DFT results

When BaP2Pd2 (space group P4/mmm) (r2SCAN structure) is calculated with r2SCAN + Boltzmann transport with a constant relaxation time (remark: this method missed its lab check on Hall coefficients for a constant mean free path; so anisotropic that a polycrystal's value can lie far from the mean), the ordinary low-field Hall coefficient RH for B ∥ a at 295 K (negative for electrons) is 3.76 ×10⁻¹⁰ m³/C, the low-field ordinary Hall coefficient RH at 295 K for B ∥ c is -1.51 ×10⁻¹⁰ m³/C and the direction-averaged ordinary low-field Hall coefficient RH at 295 K (negative for electrons) is 2.00 ×10⁻¹⁰ m³/C.

We ran HSE06 on r2SCAN geometries on an O atom (bonded to 4 Zn; 3.83 Å from the defect) at interstitial H (charge -1; as H on metal; nearest metals Zn at 1.7 Å, Zn at 1.7 Å, Zn at 2.6 Å, Zn at 2.6 Å and Zn at 2.7 Å) in amorphous indium-zinc oxide (1:3 In:Zn) (remark: such values missed their lab check; a learned potential made the glass; usually not the lowest form at this charge) and found that its C_Q(¹⁷O) is -2.42 MHz.